Computed values

Task: estimate the r2SCAN result for the terbium palladium phosphide Tb15PdP14 (space group I4/m, No. 87).
Answer: volume 23.2 A^3/atom